First-principles data

Co on the Pd site in CuFePdPt in I-4m2 (1 in 8) was studied in DFT (PBEsol), where its density of states within about 0.4 eV of the Fermi level equals 0.566 states/eV per atom, its spin polarisation near the Fermi level equals -38.66 %, its net spin moment of the cell equals 31.61 μB and its largest spin moment on one atom equals 3.168 μB.
The (11-20) face of AsISr2 in R-3m (13.7 Å film) was studied in DFT (r2SCAN), where its electron affinity equals 2.06 eV.
Y on the Zr site in GaPtZr4 in I422 (1 in 16) was studied in r2SCAN+SOC, where its density of states within about 0.4 eV of the Fermi level equals 1.010 states/eV per atom.
The (110) surface of Ti2InAl in P4/mmm (6.1 Å film) was studied in DFT (r2SCAN), where its work function equals 4.16 eV.
Within PET-OMat-S (machine-learned potential), Sr substituting for W in WP2 in C2/m (1 in 12) is found to have a substitution energy of 2.62 eV.
Li on the Si site in Co2FeSi in Fm-3m (1 in 8) was studied in AM05 (remark: doubtful: it includes the strain energy of another functional's geometry), where its substitution energy equals 1.36 eV.
Within DFT (PBEsol), the neutral Si vacancy (site 2 of 6) in CSi6Sn in P3m1 (32-atom cell, from the pure elements) (remark: doubtful) is found to have a formation energy of 2.34 eV.
Within HSE12s, the neutral C self-interstitial in CN5NbTi5 in P3m1 (48-atom cell) is found to have a density of states within about 0.4 eV of the Fermi level of 0.302 states/eV per atom.
Within DFT (r2SCAN), Ga on the Hg site (site 1 of 3) in CrHg5O6 in C2/c (1 in 10) is found to have a theoretical widest gap near the Fermi level of 1.279 eV and a theoretical gap between filled and empty levels of 0.000 eV.
A15 Mo3Ge in Pm-3n was studied in DFT-LDA, where its density of states within about 0.4 eV of the Fermi level equals 0.520 states/eV per atom.
The (001) surface of RbAu2AsS4 in I222 (8.6 Å film) was studied in GAM, where its surface energy equals 0.12 J/m2.
Within rVV10, an isolated sheet of SbSe2 in P-3m1 (5 layers) is found to have a cleavage energy of 0.53 J/m2.
Within DFT (r2SCAN), a (110) surface slab of FeGaV (about 10 Å thick) is found to have a work function of 4.71 eV.
The (110) face of GaLa3O in C2/m (12.4 Å film) was studied in hybrid DFT (HSE06) (remark: doubtful: it includes the strain energy of another functional's geometry), where its surface energy equals 0.83 J/m2.
The neutral Mn vacancy in Li2MnScSe4 in P2/m (32-atom cell) was studied in DFT (PBEsol), where its density of states within about 0.4 eV of the Fermi level equals 0.190 states/eV per atom, its spin polarisation near the Fermi level equals 35.78 %, its net spin moment of the cell equals 9.07 μB and its largest spin moment on one atom equals 3.126 μB.
Within DFT (PBEsol), AgAu4Ga2La in R-3m is found to have a formation energy of -0.39 eV/atom.